DFT results

crystal  symmetry  system  method  remark  result
amorphous Si₄₂C₁₀O₆₄ cell representing H-free SiOC with 9 at.% C  -  reaction Si-O + HF → Si-F + H-O of one molecule with one Si-O bond, attack at the Si of one SiO4 unit, 1.63 Å bond taken as typical, leaving O shared by 2 Si with a bridging angle of 134°  PBE0-D3(BJ) on r²SCAN+rVV10 geometries  the glass is a bond-switching model  computed supercell bandgap at the Γ point prior to insertion of the molecule 7.16 eV; computed zone-centre energy gap of the cell before the neighbouring molecule reacts 7.17 eV
the aqueous cleavage of the P-O bond of PO(OH)2-OSi(OH)3 (a cluster model of phosphosilicate glass) by HF with H3O⁺  -  3 further explicit waters, etchant at 1 mol/L, its parts already together, associative path  LC-ωPBE-D3(BJ)/SMD//B3LYP-D4  this method missed its lab check  ΔG of the product complex vs. separated reactants (25 °C) 6.8 kJ mol⁻¹
solid Mo(C4H6)3 (C4H6 has SMILES C=CC=C)  -  P63/m molecular crystal, primitive cell of 2 formula units, disorder represented by an ordered model  r²SCAN-D4//rev-vdW-DF2  the same calculation in rev-vdW-DF2 missed its lab check on differences between like compounds  static sublimation energy without vibrational contributions 85.7 kJ mol⁻¹; enthalpy of sublimation at 298 K 81.0 kJ mol⁻¹; D4 dispersion correction to the static sublimation energy 57.6 kJ mol⁻¹
amorphous mixed oxide of indium, gallium and zinc in the atomic proportions 2:1:1  -  In atom (bonded to 5 O at 2.11 to 2.22 Å), pristine, quenched model 5  DFT (r2SCAN)  such values missed their lab check, which had only other elements; a learned potential made the glass  QCC C_Q for In-115 -156 MHz; η (EFG) 0.79
the aqueous cleavage of the Si-C bond of Si(OH)3-CH=CH2 (a cluster model of a low-k film, as made or after a plasma) by HF  -  3 further explicit waters, etchant at 1 mol/L, an alternative to the lowest path found, direct path with no adduct  LC-ωPBE-D3(BJ)/SMD//B3LYP-D4  this method missed its lab check  activation free energy at 25 °C (largest rise from the reactants or any earlier minimum) 150.5 kJ mol⁻¹
AlCl₃ on the P-dimer-terminated InP(100)-(2×2) surface with one H on each dimer  -  associative (non-dissociative) adsorption at 0.72 nm⁻²  ωB97M-V//r²SCAN+rVV10  not checked against measurements; counts from the monomer, though the vapour can be largely dimers  adsorption energy, negative when adsorption is favourable -1.89 eV
removal of one neutral iodine atom from MnI(CO)₃⁺ in vacuum to leave Mn(CO)₃⁺  -  -  ωB97M-V//ωB97X-D3(BJ)  not checked against measurements; far from the other functionals  E_diss at 0 K 2.37 eV
the aqueous equilibrium [CrO3(OH)]⁻ + H2O2 ⇌ [CrO2(O2)(OH)]⁻ + H2O  -  ligand, in any protonation state: peroxide  r²SCAN-D4/SMD//B3LYP-D4 with 12 explicit outer waters  not checked against measurements, and ωB97M-V/SMD's mean absolute error on binding constants is 1.8 log units  log Keq at 25 °C 2.4
interstitial Ni inside the layer in free-standing monolayer InSe  -  -  dielectric-dependent range-separated hybrid r²SCAN  -  upper end of the range of stable charges 1 e; lowest accessible stable charge state q 0.00 e
a-Ga-Zn-O (cation ratio Ga:Zn = 1:1)  -  O atom (neighbours Ga at 1.87 Å (which has 3 O), Ga at 1.93 Å (5 O), Zn at 2.10 Å (4 O), Zn at 2.21 Å (5 O); 2.3 Å from the defect) at an O vacancy (charge +1; the missing O was bonded to 1 Ga and 2 Zn; nearest metals Ga at 1.8 Å, Zn at 2.1 Å, Zn at 2.2 Å, Ga at 2.9 Å and Ga at 3.3 Å)  HSE06 on r²SCAN geometries  a learned potential made the glass; this form is never the stable one in HSE06  integrated s spin density within the atom's PAW sphere 0.009 electrons; p-projected spin density integrated over the atomic PAW sphere 0.088 electrons
wurtzite AlN alloyed with Y at 33.3% of the cation sites  -  (0001) film, biaxial strain ε = +2%, one quasi-random cation arrangement in an Al₃₂Y₁₆N₄₈ cell  DFT (r2SCAN)  not checked against measurements  a-axis lattice parameter 3.417 Å; unit-cell edge c 5.074 Å
gaseous Si(CF3)Cl3⁻  -  doublet, anion of: trichloro(trifluoromethyl)silane  ωB97X-D3(BJ)  -  θ_max(Cl–Si–Cl) 157 degrees
three-layer MoSe₂/WSe₂/WSe₂ vdW heterostack with MoSe₂ at the bottom and stacking order AbA-BaB-AcA  -  stacking listed bottom to top, anions in uppercase, layers strained to a common in-plane lattice constant  r²SCAN+rVV10  not checked against measurements  van der Waals gap between the facing atomic planes of layers 1 and 2 from the bottom 3.260 Å; van der Waals gap between the facing atomic planes of layers 2 and 3 from the bottom 3.281 Å
amorphous Si₃₆O₇₅H₆ cell representing SiO₂ with one OH per six silicon atoms  -  one H2 molecule, one cell, at the bottleneck, ring composition Si9O9, d(center–nearest atom, pristine glass) = 1.98 Å, contact d_min = 2.04 Å (H···H)  r²SCAN+rVV10  the glass is a bond-switching model  hop length 5.7 Å; largest net host-atom displacement for the hop across the barrier 0.2 Å; barrier height of that single hop above the higher of its two minima, at coarser numerical settings 0.49 eV; diffusion barrier of that individual hop from its more stable site, with coarser settings 0.55 eV
α-quartz SiO2(0001) with 9.7 F per nm²  -  etch step (*O)SiF3 + HF(g) + HF(g) → *OH + HF(g) + SiF4(g) (HF breaking the last Si-O back bond, with a second HF as the proton's relay; once the site has reacted with 1 HF), 1.44 nm² cell  r²SCAN+rVV10  -  zero-point vibrational energy (ZPVE) correction to the reaction energy, with reactants and products at infinite separation 0.07 eV
H-transfer step from adsorbed CH₃C(CH₃)OH to the Co(0001) surface, CH₃C(CH₃)OH* → CH₃C(CH₂)OH* + H*  -  -  rev-vdW-DF2  not checked against measurements  ΔE_rxn (species adsorbed separately) -0.58 eV
diamond-cubic Ge  Fd-3m  vacancy of Ge next to a vacancy of Ge, at the measured lattice, charge -3, spin 1/2, about C1 symmetry, nucleus: Ge with 3 Ge at 2.48 to 2.50 Å, 3.34 Å from the atom with the most spin  r²SCAN on HSE06 geometries  probably depends on the cell's size; sensitive to the k-mesh; rough, as it's sensitive to the k-mesh; the isotropic part lacks core polarization  a_iso(⁷³Ge) -30.8 MHz; anisotropic ⁷³Ge hyperfine coupling constant b (A∥ = a + 2b) -1.47 MHz
single gas-phase pair of neutral Ga and W atoms  -  pair energy minus the sum of the isolated-atom energies, lowest state found  scalar-relativistic LDA  not checked against measurements  interaction energy at a separation of 0.8 Å 449.3 eV; interaction energy at a separation of 0.9 Å 270.3 eV
Ru  P6₃/mmc  (0001)[11̄00] shear at a constant hydrostatic pressure of 8 GPa, other stress components relaxed, stress and strain relative to the hydrostatic state  DFT (r2SCAN)  -  strain normal to the shear plane at 17.5% shear strain 2.4 %
gaseous ZnEt2(NCMe)  -  name: (acetonitrile)diethylzinc  ωB97M-V//ωB97X-D3(BJ)  not checked against measurements; the ion is at best metastable; a dipole-bound anion wouldn't show in this basis  adiabatic electron affinity -0.07 eV
gas-phase reaction Ge(OEt)4 + HF → GeF(OEt)3 + EtOH  -  -  PBE0-D3(BJ)  not checked against measurements  ΔH_rxn at 298 K -20.4 kJ mol⁻¹; ΔS of reaction at T = 298 K and p = 1 bar 51 J/(mol K)
ScNi  Pm-3m  averaged over orientations, single crystal with fully diffuse surfaces  PBEsol + a Boltzmann size-effect model  not checked against measurements; its bulk resistivity comes from a calculation that missed its lab check  electrical resistivity as a 5 nm thin film at 295 K 15.3 uOhm cm; electrical resistivity as a 10 nm thin film at 295 K 11.7 uOhm cm; electrical resistivity as a 20 nm thin film at 295 K 9.84 uOhm cm; electrical resistivity as a 50 nm thin film at 295 K 8.78 uOhm cm
gaseous Rh(EtCp)(cod)  -  cod: 1,5-cyclooctadiene  PBE0-D3(BJ)  -  electric dipole moment 0.44 D; HOMO eigenvalue -5.37 eV; computed frontier orbital energy gap 5.13 eV; E_ZPVE 850.2 kJ mol⁻¹; standard molar entropy S°_m(298 K) 506 J/(mol K); strongest IR band position (harmonic) 3003 cm-1
Pca2_1 HfO₂ (111) slab in vacuum (5 cation layers)  -  polar direction c, 45 Å² surface cell with 2 F⁻ attached to the positive face and 2 O exchanged for F on the negative face  r²SCAN+rVV10  the same calculation in HSE06 missed its lab check; the k-mesh can miss a band edge  E_vac − E_VBM(bulk) at the positive polar surface 6.53 eV; ionisation energy I from bulk Ev at the surface with negative bound charge 6.48 eV
Ta2N  P-31m  Ru on Ta's site, rich limits set by the pure elements or spontaneous vacancies, ignoring other compounds  PBEsol on r²SCAN geometries  not checked against measurements  E_sol(Ru), Ta-rich, μ_Ru = E_bulk(Ru) 2.20 eV; E_sol(Ru), N-rich, μ_Ru = E_bulk(Ru) 0.62 eV
the gas-phase dissociative electron attachment e⁻ + BiBr → Bi⁻ + Br  -  -  r²SCAN-D4//ωB97X-D3(BJ)  not checked against measurements  thermodynamic threshold (T = 0 K) 1.63 eV
bare TiN(100)  -  N atom (bonded to 2 H, and to Ti of the surface) of intact adsorbed NH2, coverage 0.86 per nm²  r²SCAN ΔSCF on r²SCAN+rVV10 geometries  not checked against measurements; the hole is probably overscreened in this small cell  N 1s CLS relative to N coordinated to 3 H in an isolated NH₃ molecule, with the pre-adsorption surface work function added -5.14 eV; N 1s binding-energy shift due to final-state effects, relative to nitrogen bonded to 3 hydrogen atoms in gaseous NH₃, after adding the work function of the surface without adsorbates -4.00 eV
isolated Cr atom on substrate-free 1H-WSe₂ single layer with a same-side Se vacancy pair on nearest-neighbour sites of the upper face  -  -  RPBE on r²SCAN+rVV10 geometries  not checked against measurements; assumes that the spin changes freely  permeation barrier through the sheet from the upper side, relative to the adsorption site where the atom lands 2.73 eV; through-layer migration barrier for an atom landing on the lower face, relative to its landing site 1.11 eV
capture of a free electron by vapor-phase SnF(OH) with dissociation to SnF⁻ + OH  -  -  PBE0-D3(BJ)//ωB97X-D3(BJ)  not checked against measurements  thermodynamic threshold (T = 0 K) 2.85 eV
Mo(110), with half a layer of O in threefold hollows (2×1), after adsorbing 14.3 Cl per nm²  -  reaction HCl(g) → Cl(surface) + 1/2 H2(g), 1.12 nm² cell  RPBE//r²SCAN+rVV10  r2SCAN+rVV10 missed its lab check; a rebuilt layer, which a real surface needn't reach  cumulative average reaction energy up to this coverage, starting from zero -0.21 eV
the aqueous cleavage of the Si-O bond of Si(OSiH3)3-OH (a cluster model of SiO2) by F⁻ with NH4⁺  -  3 further explicit waters, etchant at 1 mol/L, its parts already together, associative path  PBE0-D3(BJ)/SMD//B3LYP-D4  this method missed its lab check  ΔG of the reactant complex vs. separated reactants (25 °C) 11.1 kJ mol⁻¹; ΔG‡(TS1) vs. separated reactants (Si–F formation, 25 °C) 48.5 kJ mol⁻¹; Gibbs free energy at 25 °C of adduct intermediate Int1 referenced to the infinitely separated reactants 28.7 kJ mol⁻¹; Gibbs free energy change from the separated reactants to the second intermediate, an adduct, at 25 °C 53.8 kJ mol⁻¹; Gibbs energy ΔG of the Si–O bond-breaking transition state TS3 at 25 °C referenced to infinitely separated reactants 72.3 kJ mol⁻¹; ΔG of the product complex vs. separated reactants (25 °C) 28.8 kJ mol⁻¹
twin boundary in NiSi (MnP-type, twin plane (211))  -  -  DFT (r2SCAN)  -  minimum Ni-Ni distance 2.56 Å; smallest distance between an nickel atom and any silicon atom 2.23 Å; minimum Si-Si distance 2.41 Å